Crystal; Symmetry; System; Functional; Remark; Result
ZnTe (F-43m) with Li on 3.12% of the Zn sites (5.6×10²⁰ cm⁻³); -; periodic array of neutral dopants, at the undoped r2SCAN+rVV10 lattice, no spin-orbit coupling; LAK on r2SCAN geometries; the same calculation in HSE06 missed its lab check; "optical band gap widening of the undoped host with the same number of holes in the rigid-band model 0.291 eV; hole optical mass from rigid-band filling of the pure host to the same carrier concentration 0.528 m_e; unscreened plasma energy Ep for an equal density of holes in the frozen band structure of the undoped crystal 1.21 eV"
Ni-site Co at the (011) twin boundary in NiSi (MnP structure type); -; 0.66 nm² per solute atom; RPBE; not checked against measurements; solute segregation energy to the energetically preferred site from a substitutional site in bulk NiSi (negative if bound) -0.02 eV
hydrogen-terminated germanium (110) with one Ge-H bond per top-layer atom; -; etch step (*Ge)(*GeH)2Ge(NH2) + HF(g) → (*Ge)(*GeH)GeF(NH2) + *GeH2 (HF breaking the Ge-Ge chain bond), 1.36 nm² slab model; RPBE//r2SCAN+rVV10; not checked against measurements; "E_ads of the reactant (negative if bound) -0.42 eV; E_rxn (product minus isolated reactants) 1.28 eV; reaction energy E_rxn of product formation at the best site located, referenced to infinitely separated reactants 1.11 eV"
InGaZnO4 (indium gallium zinc oxide); -; recoiling O atom, layered Ga/Zn-ordered phase, b < a < c, coordinated to 1 Ga + 3 In, 182 atoms, T = 0 K, direction [-1 0.49 -0.37] at 60° to the closest bond, passing 0.8 Å from the Zn atom 3.7 Å along the path, one run at 20.6 eV recoil; RPBE on r2SCAN geometries; "not checked against measurements; may depend on the k-points and the cell's size"; stored energy of the relaxed damage 5.66 eV
4H-SiC; P63mc; Sc_{Si}-F_{C} associate, 4H polytype, charge -1, spin 1/2, on the hexagonal site of Si and the quasi-cubic site of C, about Cs symmetry, nucleus: Si with 3 C at 1.87 to 1.94 Å, 2.84 Å from the atom with the most spin, mean of 2 alike; HSE; -; "net spin within the atom's Voronoi cell 0.197 electrons; l = 0 projected spin population in the atom's PAW sphere 0.028 electrons; p-orbital spin population in the atom's PAW sphere 0.074 electrons; atomic d spin population ρd (PAW sphere) 0.005 electrons"
gaseous Hf(tBu)(OMe)3; -; name: (tert-butyl)trimethoxohafnium; G0W0@ωB97X-D3(BJ)//ωB97X-D3(BJ); not checked against measurements; "negative of the energy of occupied level 7 relative to vacuum, counted from the highest, degenerate levels grouped 13.2 eV; negative of the energy of occupied level 8 relative to vacuum, counted from the highest, degenerate levels grouped 14.5 eV; negative of the energy of occupied level 9 relative to vacuum, counted from the highest, degenerate levels grouped 14.9 eV; negative of the energy of occupied level 10 relative to vacuum, counted from the highest, degenerate levels grouped 15.1 eV; negative of the energy of occupied level 11 relative to vacuum, counted from the highest, degenerate levels grouped 15.3 eV; negative of the energy of occupied level 12 relative to vacuum, counted from the highest, degenerate levels grouped 15.5 eV"
Mg_5 on 2D hexagonal BN (monolayer); -; adsorbed without reacting with the surface; rev-vdW-DF2; "the same calculation in r2SCAN+rVV10 missed its lab check; a larger cell may hold a lower, longer shape"; heaped or upright form energy, taken relative to the flat-lying form -0.36 eV
reaction Si3H8* → SiH3SiH2* + SiH3* on Si/Ti-terminated C54-TiSi2(131) (axes a < b < c); -; -; harmonic transition-state theory on optB88-vdW//rev-vdW-DF2; "the same calculation in rev-vdW-DF2 missed its lab check on barriers; it probably has a faster way to split; only an estimate, as no saddle converged"; "log10 k_fwd (s⁻¹) at 200 °C 11.4; log10 k_fwd (s⁻¹) at 300 °C 11.7; log10 k_fwd (s⁻¹) at 400 °C 11.8; log10 of the probability of reaction per surface impingement from the gas at 300 °C 0.0"
SiO2(101) (α-cristobalite, 4.9 single silanols/nm²); -; "band of the Si-O stretch of O bonded to Mo and Si (mixed with the Mo-O stretch of O bonded to Mo and Si; one mode per cell) at the reacting site after the step O-MoCl4* + H2S → O-MoCl3(SH)* + HCl (earlier: MoCl5 binds at O-H and loses Cl as HCl), A_cell = 1.6 nm²"; r2SCAN+rVV10; the product may have lower forms; "average bond length for the stretching mode 1.664 Å; axial component of the bond's Cartesian interatomic force constant 15.5 eV/Å²; portion of the band attributable to the stated motion 50 %"
monoclinic HfO2; P21/c; W_{Hf}-S_{O} associate, charge +1, spin 1/2, on the O site with 4 Hf at a mean 2.20 Å, about C1 symmetry, nucleus: W with 6 O at 1.86 to 2.37 Å and 1 S at 2.27 Å, part of the defect and with the most spin; r2SCAN on HSE06 geometries; -; net spin within the atom's Voronoi cell 0.719 electrons
In-Ga-Zn oxide (amorphous, 3:2:1 metal atomic ratio); -; "Ga atom (neighbours O at 1.83, 1.84, 2.06 and 2.30 Å; H at 1.59 Å; nearest metal Zn at 3.00 Å; 1.59 Å from the defect) at an O vacancy holding one H (charge -1; as H on metal; the missing O was bonded to 2 In and 2 Ga; nearest metals Ga at 1.6 Å, In at 2.1 Å, Ga at 2.2 Å, In at 2.8 Å and Zn at 3.4 Å)"; r²SCAN; "such values missed their lab check; a learned potential made the glass; it may ionize in a larger cell; metals trap two of the electrons, and in HSE06 such forms are almost never as stable as charge +1"; "⁷¹Ga NMR quadrupolar coupling parameter C_Q 32.1 MHz; quadrupolar asymmetry parameter ηQ 0.52"
Cl-adsorbed Si(111) (θ = 2.6 Cl/nm², clean starting surface: 2×2 with adatoms and rest atoms); -; A = 1.53 nm² per surface cell; HSE06//r2SCAN+rVV10; "a rebuilt layer, which a real surface needn't reach; r2SCAN+rVV10 missed its lab check on level shifts"; shift of the vacuum level from the unmodified surface, relative to the potential deep in the slab 0.39 eV
bare Ti(0001); -; "surface Ti atom (bonded to H and 9 Ti; 0.1 Å below the adsorbate-free surface's top heavy atom) beside reacted EtOH (split into C2H5O (on Ti) and H (on Ti)), coverage 0.84 per nm²"; PBEsol ΔSCF on r2SCAN+rVV10 geometries; "its lab check passed, but had no case like this; other products may be lower"; "BE(Ti 2p3/2) relative to the Fermi edge with single-line experimental calibration 453.63 eV; XPS chemical shift of Ti 2p3/2 from the substrate component -0.11 eV"
rutile TiO2; -; Ir_{Ti} defect, charge +3, spin 1, about D2h symmetry, nucleus: O with 3 Ti at 1.94 to 1.98 Å, 3.54 Å from the atom with the most spin, mean of 4 alike; r2SCAN on HSE06 geometries; "the ground state is unsure; in a test radical the isotropic part was over 25% off the all-electron value"; "isotropic part of the ¹⁷O hyperfine tensor -1.74 MHz; ¹⁷O dipolar hyperfine coupling T (A∥ = a_iso + 2T) -0.77 MHz"
beta-Si3N4; P63/m; C on Si's site next to Hf on Si's site, charge -1, spin 1/2, about Cs symmetry, nucleus: Si with 4 N at 1.73 to 1.74 Å, 2.65 Å from the atom with the most spin, mean of 2 alike; r2SCAN on HSE06 geometries; the isotropic part lacks core polarization; "isotropic ²⁹Si hyperfine parameter A_iso -30.1 MHz; axial spin-dipolar term b of the ²⁹Si A-tensor (A∥ = a_iso + 2b) -1.96 MHz"
monolayer of Ga2S2Se adopting the α-In2Se3 structure, layer sequence S–Ga–Se–Ga–S from top to bottom; -; polar initial geometry, 4-coordinated metal lower and 6-coordinated metal upper, then relaxed; PBEsol with spin-orbit coupling; not checked against measurements; "absolute Γ-point VBM position (referenced to the vacuum above) -6.030 eV; CBM at Γ vs. vacuum (top surface) -5.210 eV"
cubic Sc2O3; Ia-3; Al on Sc's site next to a vacancy of O, charge 0, on the Sc site with 6 O at 2.12 Å, atom: Al with 5 O at 1.90 to 1.97 Å, part of the defect; PBEsol ΔSCF on r2SCAN geometries; such values missed their lab check, which had only other elements; Al 2p core-level shift with respect to Al_Sc in the 0 charge state -0.42 eV
perovskite SrZrO3 with 1 Zr replaced by Si in a supercell of 8 formula units; -; fully optimized at 0 GPa, R-3 space group; r2SCAN+rVV10; not checked against measurements; "ECN of Zr 5.9; maximum Zr displacement from the ideal position 0.00 Å; mean bond distance around Si 1.866 Å; min. Si bond length 1.866 Å; ECN of Si 6; maximum Si displacement from the ideal position 0.00 Å"
diamond (C); -; H_{i}-Ge_{C} associate, charge +1, C1 symmetry, local vibrational mode: the highest of 2, an asymmetric C-H-C stretch; RPBE at r2SCAN's lattice; rough, as the stretch pulls hard on its neighbours; ω_harm (96-site cell, 1 k-point) 2998 cm⁻¹
interstitial H near the a-ZrO2/a-Al2O3 interface; -; host a-ZrO2, depth from interface 2: 1.6 Å, bonded neighbors: 1 O at q = +1, 2 Zr at q = -1; r²SCAN; "one site in one model; one charge is only metastable; the H stays a proton, with its electrons on the stack's own atoms; its depth differs with its charge; the same calculation in HSE06 missed its lab check"; ε(+1/0) − E_VBM, a-ZrO2 4.02 eV
TaC (tantalum carbide); Fm-3m; free-standing 2.9 nm thick (100) film, 13-layer slab; RPBE on rescaled r2SCAN geometries; -; density of states at the Fermi level 0.312 states/(eV atom)
a free-standing (001) film of 6 cation layers cut from polar orthorhombic (Pca21) ZrO2; -; polar axis c, 1×2 cell, with 2 × (OH⁻ added on the positive face and H⁺ added on the negative face), doped with 2 Nd for Zr and 1 O vacancy per 53 Å² cell, dopants in the outermost cation layer at the polarization's positive face; r2SCAN+rVV10; "not checked against measurements; includes a lasting rearrangement of the host"; "mean change on doping in the bond vectors of cation layer 1, counted from the polarization's positive face 0.68 Å; mean change on doping in the bond vectors of cation layer 2, counted from the polarization's positive face 0.25 Å; mean change on doping in the bond vectors of cation layer 3, counted from the polarization's positive face 0.08 Å; mean change on doping in the bond vectors of cation layer 4, counted from the polarization's positive face 0.03 Å; mean change on doping in the bond vectors of cation layer 5, counted from the polarization's positive face 0.01 Å; mean change on doping in the bond vectors of cation layer 6, counted from the polarization's positive face 0.01 Å"
near-interface V_O plus F for Al2O3 on In-terminated InP(001); -; 0.1 Å into the amorphous Al2O3 from interface 1, the upper cation-terminated (001) face of InP against Al2O3; HSE; "one site in one model; shallow levels aren't counted; includes a wider rearrangement of the stack"; stable charge from the valence band maximum to the conduction band minimum of InP 1 e
bare Co(0001); -; band of the C-H stretch of CH bonded to two C and Co (2 modes per cell) at the reacting site after the step aniline → NHPh* + H* (aniline dissociates at a bond to H), 0.8 nm² cell; GGA-PBEsol; the product may have lower forms; average bond length for the stretching mode 1.096 Å
Ru(C2H5)F4(ads) → Ru(C2H4)F4(ads) + H(ads) on RuAl(110) with mixed Al/Ru termination; -; -; harmonic transition-state theory on rev-vdW-DF2; this method missed its lab check on barriers; "log10 k_fwd (s⁻¹) at 200 °C 2.9; log10 k_fwd (s⁻¹) at 300 °C 4.6; log10 k_fwd (s⁻¹) at 400 °C 5.8; log10 of the backward rate constant in site⁻¹ s⁻¹ at 300 °C and unit coverages 0.8"
H3O⁺-driven hydrolytic Si–O bond breaking in aqueous solution for Si(CH2OH)(OH)2–OSiH3, a cluster model of a low-k film or silane monolayer; -; with 3 extra explicit water molecules and 1 M etchant, via an associative route; B3LYP-D4/C-PCM; "this method missed its lab check; probably too high, as the hydronium must stay beside the bond"; rise in G at 25 °C evaluated between the same two points as the ωB97M-V barrier 91.9 kJ mol⁻¹
initially bare HfN(100), after adsorbing 29.4 F per nm²; -; 0.81 nm² cell; r2SCAN+rVV10; "a rebuilt layer, which a real surface needn't reach; the slab may be too thin"; "Q_Bader (mean) of added F bound to 2 Hf -0.75 e; mean F-Hf bond distance for added F coordinated to 2 Hf 2.103 Å"
gaseous SiH(NMe2); -; name: (dimethylamido)hydridosilicon; G0W0@ωB97X-D3(BJ)//ωB97X-D3(BJ); not checked against measurements; "negative of the energy of occupied level 10 relative to vacuum, counted from the highest, degenerate levels grouped 21.1 eV; negative of the energy of occupied level 11 relative to vacuum, counted from the highest, degenerate levels grouped 23.3 eV; negative of the energy of occupied level 12 relative to vacuum, counted from the highest, degenerate levels grouped 28.1 eV"
Ga_Si near the a-SiO2/a-InGaZnO4 interface; -; 1.8 Å deep in the a-SiO2 layer measured from interface 2, bonded to 4 O; TASK; "one site in one model; shallow levels aren't counted"; stable charge state across the a-InGaZnO4 band gap -1 e
beta-Ga2O3; C2/m; Fe on Ga's site next to Zn on Ga's site, charge 0, spin 2, on the Ga site with 4 O at a mean 1.84 Å and the Ga site with 6 O at a mean 2.00 Å, about C1 symmetry, nucleus: O with 1 Fe at 1.75 Å, 1 Zn at 2.03 Å and 1 Ga at 2.05 Å, 1.75 Å from the atom with the most spin; r2SCAN on HSE06 geometries; -; "¹⁷O NQCC -5.61 MHz; net spin within the atom's Voronoi cell 0.134 electrons"
4-atom manganese cluster supported on clean CoSi2(111) with Si-Co-Si trilayer termination; -; best structure from the search, no reaction with the substrate; RPBE; "the same calculation in r2SCAN+rVV10 missed its lab check; the flat form isn't level"; "binding energy per atom relative to isolated adatoms (positive = bound) -0.46 eV; average binding energy per atom of the supported cluster, free-atom reference (positive = bound) 3.47 eV; fragmentation energy, N → 2 + 2 atoms, both fragments adsorbed 0.80 eV"
In-Ga-Zn oxide (amorphous, 1:2:1 metal atomic ratio); -; "O atom (bonded to 1 In, 1 Ga and 2 Zn; 3.15 Å from the defect) at an O vacancy (charge 0; the missing O was bonded to 1 In and 2 Ga; nearest metals Ga at 1.5 Å, Ga at 1.8 Å, In at 2.9 Å, In at 2.9 Å and Zn at 3.2 Å)"; LAK on r2SCAN geometries; "such values missed their lab check; a learned potential made the glass"; ¹⁷O QCC (C_Q) -2.08 MHz